Calculated properties

1. C on the Si site at the tetragonal MoSi2(110)/TiN(001) coincidence interface, one solute atom per 1.06 nm², matched at 6:12 surface cells, rotated by 1.7°, TiN strained by 2.7% and -3.8%: r2SCAN meta-GGA (remark: this method missed its lab check; an idealized interface, with no sites tried inside the TiN) ΔW_sep per solute atom (Rice-Wang), solute on the TiN fracture surface, negative for embrittlement 1.78 eV, solute effect on work of separation, ΔW_sep per unit area, solute on the TiN cleavage surface 0.27 J/m²
2. Nb at the Σ13 (31-40)[0001] symmetric tilt grain boundary in hcp Ru, one solute atom per 0.83 nm²: DFT (PBEsol) (remark: only its sign in r2SCAN was checked against measurements) Rice-Wang ΔW_sep per solute, most favorable free-surface site on either side of the fracture (< 0 embrittling) 0.15 eV
3. interfacial Si in the Ir(111)/bcc-Ta(110) coincidence-lattice supercell, one solute atom per 0.77 nm², matched at 6:5 surface cells, rotated by 19.5°, Ta strained by 0.8% and -1.3%: RPBE (remark: the same calculation in r2SCAN missed its lab check; an idealized interface, with no sites tried inside the Ta; the conductor would break within itself first) solute-induced change in the work of separation per solute atom in the Rice-Wang model, solute on the Ir side after fracture (negative = embrittling) -0.59 eV
4. nickel at the coincidence-lattice interface of molybdenum (110) with the nitrogen-terminated (111) face of TiN, one solute atom per 0.98 nm², matched at 14:13 surface cells, rotated by 0.8°, TiN strained by 0.2% and -2.7%: RPBE (remark: the same calculation in r2SCAN missed its lab check; an idealized interface, with no sites tried inside the TiN; the fracture surfaces are metastable) solute-induced change in the work of separation per solute atom in the Rice-Wang model, solute on the Mo side after fracture (negative = embrittling) -0.57 eV